crystal & symmetry & system & functional & result \\
\hline
CrPdNi4 & F-43m & on the lattice of WPdNi4 & DFT-r2SCAN & mean nearest-neighbour (NN) spacing 2.447 Å; average Cr-site bond length (16 nearest neighbors) 2.750 Å \\
ZrHf$_{5}$O$_{6}$ & P$\bar{6}$ & [1$\bar{1}$00]–[0001] shear strain: +1.5% & DFT-r2SCAN & mean nearest-neighbour (NN) spacing 2.156 Å; shortest center-to-vertex distance in the Zr coordination polyhedron 2.248 Å; maximum first-shell bond length around zirconium 2.280 Å \\
Bi$_{4}$Ga$_{4}$HgTe & R3m & constrained to the HgGa$_{4}$Sb$_{4}$Te lattice & DFT-r2SCAN & mean nearest-neighbour (NN) spacing 2.666 Å; average Bi-site bond length (4 nearest neighbors) 2.682 Å \\
AuPt$_{2}$Ti$_{3}$ & P4/mmm & constrained to the Sc$_{3}$Pt$_{2}$Au lattice & DFT-r2SCAN & mean nearest-neighbour (NN) spacing 2.840 Å; avg. 1NN shell distance (Ti site) 3.031 Å \\
MgSb$_{4}$O$_{8}$ & P$\bar{1}$ & constrained to the MgBi$_{4}$O$_{8}$ lattice & DFT-r2SCAN & mean nearest-neighbour (NN) spacing 2.053 Å; average Sb-site bond length (6 nearest neighbors) 2.329 Å \\
cobalt digermanide (CoGe$_{2}$) & Pnnm & constrained to the IrGe$_{2}$ lattice & DFT-r2SCAN & mean nearest-neighbour (NN) spacing 2.355 Å; average Co-site bond length (6 nearest neighbors) 2.355 Å \\
TaHfMo2P4 & Amm2 & on the lattice of TaNbMo2P4 & DFT-r2SCAN & mean nearest-neighbour (NN) spacing 2.461 Å; average Hf-site bond length (6 nearest neighbors) 2.550 Å \\
Ni$_{3}$Nb$_{2}$Mg & P4/mmm & constrained to the MgNb$_{2}$Ir$_{3}$ lattice & DFT-r2SCAN & mean nearest-neighbour (NN) spacing 2.714 Å; average Ni-site bond length (12 nearest neighbors) 2.820 Å \\
Sn$_{3}$Ti$_{2}$S$_{10}$ & P$\bar{3}$m1 & constrained to the Hf$_{2}$Sn$_{3}$S$_{10}$ lattice & r2SCAN+D3(BJ) & mean nearest-neighbour (NN) spacing 2.532 Å; average Ti-site bond length (6 nearest neighbors) 2.478 Å \\
MoTiGeC$_{3}$ & P3m1 & constrained to the TiMoSiC$_{3}$ lattice & DFT-r2SCAN & mean nearest-neighbour (NN) spacing 1.975 Å; average Ge-site bond length (4 nearest neighbors) 1.984 Å \\
Au$_{2}$Y & I4/mmm & constrained to the HfAu$_{2}$ lattice & DFT-PBEsol & mean nearest-neighbour (NN) spacing 2.872 Å; average Y-site bond length (10 nearest neighbors) 2.879 Å \\
SrB$_{2}$HfO$_{6}$ & R$\bar{3}$c & constrained to the BaB$_{2}$HfO$_{6}$ lattice & DFT-r2SCAN & mean nearest-neighbour (NN) spacing 1.587 Å; average Sr-site bond length (6 nearest neighbors) 2.696 Å \\
CaLi2In & Fm-3m & on the lattice of CaAu2In & DFT-r2SCAN & mean nearest-neighbour (NN) spacing 3.024 Å; average Li-site bond length (8 nearest neighbors) 3.024 Å \\
Sr2Cu2CdO2S2 & I4/mmm & on the lattice of Sr2Cu2ZnO2S2 & DFT-r2SCAN & mean nearest-neighbour (NN) spacing 2.308 Å; average Cd-site bond length (4 nearest neighbors) 1.995 Å \\
Sr2ZrO3F2 & P4/nmm & on the lattice of Sr2TiO3F2 & DFT-r2SCAN & mean nearest-neighbour (NN) spacing 2.168 Å; average Zr-site bond length (5 nearest neighbors) 1.990 Å \\
CuAg$_{2}$Pt$_{3}$ & P$\bar{3}$m1 & ε = +2% along [11$\bar{2}$0], all other strain components zero & DFT-r2SCAN & mean nearest-neighbour (NN) spacing 2.704 Å; shortest center-to-vertex distance in the Pt coordination polyhedron 2.625 Å; maximum first-shell bond length around platinum 2.903 Å \\
WTa$_{2}$HfO$_{10}$ & P4mm & [110]–[001] shear strain: +3.6% & DFT-HSE06 & mean nearest-neighbour (NN) spacing 1.841 Å; shortest center-to-vertex distance in the Ta coordination polyhedron 1.801 Å; maximum first-shell bond length around tantalum 1.902 Å \\
AlIn$_{2}$PSb$_{2}$ & P3m1 & constrained to the In$_{2}$AlAsSb$_{2}$ lattice & DFT-r2SCAN & mean nearest-neighbour (NN) spacing 2.623 Å; average P-site bond length (4 nearest neighbors) 2.607 Å \\
BiLuRa$_{2}$O$_{6}$ & C2/m & constrained to the Ra$_{2}$LaBiO$_{6}$ lattice & DFT-PBEsol & mean nearest-neighbour (NN) spacing 2.365 Å; average Lu-site bond length (6 nearest neighbors) 2.250 Å \\
Cd$_{3}$Mg$_{2}$SSe$_{4}$ & R3m & +1.5% biaxial strain in (0001), no Poisson relaxation & DFT-r2SCAN & mean nearest-neighbour (NN) spacing 2.607 Å; shortest center-to-vertex distance in the Mg coordination polyhedron 2.570 Å; maximum first-shell bond length around magnesium 2.610 Å \\
PbRb$_{2}$O$_{3}$ & Cmc2$_{1}$ & constrained to the Cs$_{2}$PbO$_{3}$ lattice & DFT-PBEsol & mean nearest-neighbour (NN) spacing 2.387 Å; average Rb-site bond length (6 nearest neighbors) 3.070 Å \\
CsGeTeS$_{2}$ & P1 & constrained to the CsSnTeS$_{2}$ lattice & DFT-r2SCAN & mean nearest-neighbour (NN) spacing 2.525 Å; avg. 1NN shell distance (Ge site) 2.499 Å \\
ZnCdMgSe$_{3}$ & R3m & constrained to the MgCdZnS$_{3}$ lattice & DFT-HSE06 & mean nearest-neighbour (NN) spacing 2.426 Å; average Se-site bond length (4 nearest neighbors) 2.454 Å \\
orthorhombic BaPtO₃ & No. 63 & fixed SrPtO₃ cell & DFT-r2SCAN & mean nearest-neighbour (NN) spacing 2.118 Å; average Ba-site bond length (8 nearest neighbors) 2.595 Å \\